Calculated properties

tetragonal NaCrTe [#129] by DFT-r2SCAN → maximum local magnetic moment 3.94 Bohr magnetons, spontaneous magnetization 0.00 T, energy gain of the FM state over the most stable alternative spin configuration -394 meV per magnetic atom
tetragonal K2CoI4 [#121] by DFT-r2SCAN → D_calc 3.66 g cm⁻³, E_hull (compound itself excluded from the hull) 25 meV/atom, crystal binding energy relative to isolated atoms 2.72 eV atom⁻¹
3R-CuScO2 by DFT-PBE → D_calc 4.48 g cm⁻³, E_hull (compound itself excluded from the hull) -3 meV/atom, crystal binding energy relative to isolated atoms 5.84 eV atom⁻¹
monoclinic BaThTi2O6 [#13] by r2SCAN+U → D_calc 7.21 g cm⁻³